r²SCAN+SOC run on L12 Pt3Sn [Pm-3m, No. 221], Al_Sn center, 1 in 8 finished: electronic DOS in a window of about ±0.4 eV centered on the Fermi energy = 0.349 states/eV per atom
DFT (r2SCAN) run on Ti4Co (100) surface [I4/m, No. 87], 7.0 Å film finished: electronic DOS in a window of about ±0.2 eV centered on the Fermi energy = 1.141 states/eV per atom
hybrid DFT (HSE06) run on CuHg2AlSe4 [I-4, No. 82], Pb_Al center, 1 in 4 finished: calculated largest energy gap near the Fermi level = 0.287 eV, calculated ε(lowest unoccupied) − ε(highest occupied) = 0.000 eV
hybrid DFT (HSE06) run on KNa2P [Fm-3m], (110) surface, 12.7 Å film finished: average nearest-neighbor distance = 3.003 Å, film thickness (nucleus to nucleus) = 10.78 Å, shortest interatomic distance d_min = 2.896 Å
r²SCAN+D3(BJ)-ATM run on La2Hf3O9 [I23, No. 197] finished: formation energy from the elements = -3.7 eV atom⁻¹
DFT (r2SCAN) run on Cs2PbSnGeTe4 [Cm, No. 8] (remark: doubtful) finished: hole effective mass m_h* harmonically averaged over directions = 0.467 m_0
HSE12 run on Pb2SeTe [Pmmn], (100) surface, 13.3 Å film finished: VBM depth below vacuum = 5.0 eV
DFT (r2SCAN) run on TiV4Cr [C2/m, No. 12] finished: electronic DOS in a window of about ±0.2 eV centered on the Fermi energy = 1.479 states/eV per atom
HISS run on FeSi, (110) film, about 14 Å thick finished: electronic DOS in a window of about ±0.2 eV centered on the Fermi energy = 0.172 states/eV per atom
SOGGA11 run on Ta2WSnS8 [P1, No. 1], Se_S center (site 4 of 8), 1 in 16 (remark: doubtful: it includes the strain energy of another functional's geometry) finished: substitution energy E_sub = 0.2 eV
PET-OMat-S+D3(BJ) (machine-learned potential) run on AgGaP2S6 [C2, No. 5] (remark: without LO-TO splitting) finished: maximum zone-center phonon frequency (no LO-TO splitting) = 542 cm-1
BLYP run on Bi3AsTe3 [P21/m], (010) surface, 8.6 Å film (remark: doubtful: it includes the strain energy of another functional's geometry) finished: surface energy γ = 0.0 J/m²
HISS run on Zn3Al3Ga2 [R-3m] (remark: doubtful: it relaxed to a cell whose proportions differ from the given one's by over 8%) finished: elastic Debye temperature θ_D = 375.3 K
hybrid DFT (HSE06) run on Ba2CrNbO6 [Fm-3m, No. 225], Va_O[0] center, 40-atom cell, from the pure elements (remark: not the ground state; doubtful: it includes the strain energy of another functional's geometry) finished: defect formation energy = 5.6 eV
DFT-PBEsol run on Mg5Pd [P4/mmm, No. 123], Va_Pd[0] center, 24-atom cell finished: electronic DOS in a window of about ±0.4 eV centered on the Fermi energy = 0.388 states/eV per atom
DFT (r2SCAN) run on LaCN2Cl [P21/m] finished: Hill shear modulus = 38.85 GPa, VRH Young's modulus = 100.8 GPa, Hill-averaged Poisson ratio = 0.298, speed of sound (longitudinal, polycrystalline) = 5.509 km/s, polycrystalline shear wave velocity = 2.957 km/s, elastic Debye temperature θ_D = 389.9 K
SCAN run on ordered Sc0.8Al0.2N [I4/m, No. 87], Va_N[0] center (next to 1 Al and 5 Sc), 30-atom cell (remark: doubtful) finished: net spin magnetisation per cell = 0.293 μ_B, largest local spin magnetic moment μ_spin = 0.021 μ_B
PET-OMat-S (machine-learned potential) run on Nb3Mo3Al2C4 [P3m1, No. 156], Al_i[0] center, 48-atom cell, from the pure elements (remark: doubtful: the cells may differ in a second way, such as a distortion that only some of them made, so their differences needn't come from the stated change) finished: defect formation energy = 1.5 eV
DFT-PBEsol run on K4In4As3P [P1, No. 1] (remark: doubtful: it relaxed to a cell whose proportions differ from the given one's by over 8%) finished: average volume per atom = 30 Å³/atom
DFT (r2SCAN) run on SrRuOsO6 (11-20) surface [P312, No. 149], 5.3 Å film finished: calculated lowest direct bandgap = 0.645 eV
BEEF-vdW run on RbVN2 [Fd-3m, No. 227], Va_V[0] center, 32-atom cell (remark: doubtful) finished: net spin magnetisation per cell = 0.333 μ_B, largest local spin magnetic moment μ_spin = 0.038 μ_B
DD-RSH-CAM run on LiNbO2 [R3m, No. 160], Ta_Nb center, 1 in 13 finished: calculated largest energy gap near the Fermi level = 2.674 eV, calculated ε(lowest unoccupied) − ε(highest occupied) = 2.674 eV
PBEsol+DMFT run on Fe5Si [P4/mmm, No. 123] finished: largest persistent d-electron local moment in the paramagnet = 2.189 μ_B, maximum short-time (τ = 0) d-shell moment = 2.546 μ_B
PET-OMAD-S (machine-learned potential) run on Pd2Al (001) surface [Pnma, No. 62], 15.6 Å film finished: surface energy γ = 1.8 J/m²
DFT-PBEsol run on Al2B2P3Sb (11-20) surface [R3m, No. 160], 3.7 Å film finished: surface energy γ = 0.7 J/m²
hybrid DFT (HSE06) run on Ba6Pd2Zn (11-20) surface [P-31m, No. 162], 11.8 Å film finished: calculated band gap E_g = 0.0 eV
DFT (r2SCAN) run on Ti3Ni [Cmcm], (001) surface, 6.1 Å film finished: electronic DOS in a window of about ±0.2 eV centered on the Fermi energy = 1.526 states/eV per atom
DFT-PBEsol run on Li4MoO5 [P-1], Se substituting for O (site 1 of 5), 1 in 20 finished: calculated largest energy gap near the Fermi level = 1.637 eV, calculated ε(lowest unoccupied) − ε(highest occupied) = 1.637 eV
PET-MAD-S 1.6+D3(BJ) (machine-learned potential) run on MgHgZn2Te4 [I-4, No. 82] finished: elastic constant C44 = 24.49 GPa, Hill-averaged Poisson ratio = 0.326, speed of sound (longitudinal, polycrystalline) = 3.407 km/s, polycrystalline shear wave velocity = 1.732 km/s, elastic Debye temperature θ_D = 184.4 K
PET-MAD-S 1.6 (machine-learned potential) run on ordered MgGa4.5Al0.5 [P4/mmm, No. 123], Va_Mg[0] center, 24-atom cell, from the pure elements finished: defect formation energy = 0.6 eV
DFT (r2SCAN) run on Sc3GeS2 [P-3m1, No. 164], Bi_Ge center, 1 in 4 finished: a-axis length = 3.787 Å, unit-cell edge length c = 9.332 Å, average distance from the impurity site to the 6 nearest atoms = 2.835 Å, ΔV_atom/V_atom = 2.167 %
mBEEF run on ZrTiS2Se2 [P2/m, No. 10], sheet, 2 layers finished: EA = 5.9 eV